Computed values

optB88-vdW run on cubic LuYF6 in Fm-3m finished: energy of mixing from LuF3 and YF3 in the Pm-3m structure = -1.599 meV/atom